Calculated properties

monoclinic ZrO2 [P21/c], (010) surface plane, 7.8 Å thick film by LDA -> surface energy 2.76 J/m2 [experimental value: ZrO2 (monoclinic, P21/c): mean surface energy = 3.4 J/m² (surface enthalpy, anhydrous surface, averaged over facets, calorimetry on nanoparticles)]
SnGeSeTe [R3m], (11-20) surface plane, 4.2 Å thick film by SevenNet-l3i5 (machine-learned potential) -> surface energy 0.16 J/m2
IrK4O4 [I4/m], (100) surface plane, 15.6 Å thick film by PBEsol -> surface energy 0.54 J/m2
ordered Mg0.5Zn0.5Se [P63mc], (10-10) surface plane, 10.8 Å thick film by PBE -> surface energy 0.41 J/m2
ReTaSi4 [C2/m], (100) surface plane, 11.9 Å thick film by WC (remark: doubtful: it includes the strain energy of another functional's geometry) -> surface energy 2.39 J/m2
PtGe2 [Pnnm], (001) surface, 4.4 Å film by LDA (remark: doubtful: it includes the strain energy of another functional's geometry) -> surface energy 1.36 J/m2
Al6P3As2Sb [C2], (100) surface plane, 12.0 Å thick film by PBE (remark: doubtful: it includes the strain energy of another functional's geometry) -> surface energy 0.76 J/m2
Na3PSe4 [P-421c], (100) surface plane, 7.4 Å thick film by PBE -> surface energy 0.20 J/m2